Computed values

crystal; space group; case; theory; remark; result
α-aluminum(III) oxide; -; F-on-O substitution adjacent to a N-on-O substitution (FO–NO), charge -1, spin 1/2, about C1 symmetry, nucleus: O with 4 Al at 1.83 to 1.95 Å, 1.88 Å from the atom with the most spin; HSE06; this charge is never the stable one; p-projected spin magnetization within the atom's PAW sphere 0.024 electrons
Mo_Al at the Σ5 (310)[001] STGB of CsCl-type IrAl; -; solute at the Al site with the most free volume, 1 atom per 0.85 nm²; r2SCAN; not checked against measurements; energy of the segregated solute minus that of the solute on a substitutional site in bulk IrAl -1.83 eV
a-HfO2-coated a-InGaZnO4; -; "O atom (bonded to 3 Zn at 1.92 to 2.09 Å and 1 In at 2.10 Å; 2.9 Å from the defect's centre; 0.2 Å into the amorphous InGaZnO4 from the interface) at an O vacancy with added F (charge +1; 0.9 Å into the amorphous InGaZnO4 from the interface) in a stack"; HSE06 ΔSCF; "atoms' shifts narrowly missed their lab check; one small model of the interface; includes a wider rearrangement of the stack"; EB(O 1s, with defect) − EB(O 1s, same atom without defect) 0.76 eV
reaction Ni(EtCp)2(g) + 5/2 (CH3)3CNH2(g) → Ni(s) + 43/4 C2H4(g) + 5/2 HCN(g); -; -; RPBE//rev-vdW-DF2; this method missed its lab check, putting depositions too far uphill; "reaction energy without zero-point or thermal corrections 8.76 eV; Gibbs free energy change at 200 °C for gaseous reactants and products each at 1 bar 0.18 eV; Gibbs free energy change at 300 °C for gaseous reactants and products each at 1 bar -1.40 eV; Gibbs free energy change at 400 °C for gaseous reactants and products each at 1 bar -2.95 eV"
Al3Sc (scandium trialuminide); Pm-3m; randomly distributed B interstitials, 2.9 defects per 100 lattice sites, static lattice, directionally averaged; r2SCAN + Kubo-Greenwood on PBEsol geometries; not checked against measurements; "residual electrical resistivity 25.4 μΩ-cm; ratio of residual resistivity ρ0 to defect content 8.8 μΩ cm per % of sites"
Hf–O bond cleavage in Hf(OH)3-OHf(OH)3 (a cluster model of HfO2) by H3PO4 in aqueous solution; -; 3 additional explicit waters, etchant concentration 1 mol L⁻¹, via initial coordination of the entering ligand to the metal, not the lowest route located; ωB97M-V/C-PCM//B3LYP-D4; "this method missed its lab check; the metal has fewer neighbors than in many solids, so may react far more easily than its film; the metal may hold too few waters; ωB97M-V's barriers on metals are below measured ones; forms with a further bridge, which can be much lower, were left out"; activation free energy at 25 °C (largest rise from the reactants or any earlier minimum) 72.0 kJ mol⁻¹
InGaZnO4 in the amorphous phase; -; "In atom (with a share of the trapped electrons; neighbours O at 2.15, 2.19, 2.22 and 2.33 Å; nearest metal Ga at 2.68 Å; 4.92 Å from the defect) at an O vacancy holding one H (charge -1; as H on metal; the missing O was bonded to 1 In, 2 Ga and 1 Zn; nearest metals Zn at 1.9 Å, Ga at 1.9 Å, In at 2.5 Å, Ga at 2.9 Å and Ga at 3.1 Å)"; r2SCAN; "not checked against measurements; a learned potential made the glass; it may ionize in a larger cell; metals trap two of the electrons, and in HSE06 such forms are almost never as stable as charge +1; includes a lasting rearrangement of the glass; without the cell's charged background, about 0.2 eV higher per unit of positive charge; with the core hole its sign may differ"; "In 1s BE shift (initial state only) vs. mean In BE of the defect-free film 0.06 eV; ΔEB(In 1s, initial state) with respect to the same site in the defect-free cell -0.08 eV"
clean (001)-oriented monoclinic HfO2 surface; -; P atom (bonded to 3 H, and to Hf of the surface) of intact adsorbed PH3, surface coverage 0.95 nm⁻²; r2SCAN+rVV10; the surface is metastable, as it has a lower form; "shortest P–H bond length 1.40 Å; maximum bond distance r_max(P–H) 1.41 Å; P–Hf bond length to the surface 2.83 Å; height h above the top non-H atom of the adsorbate-free slab 1.6 Å"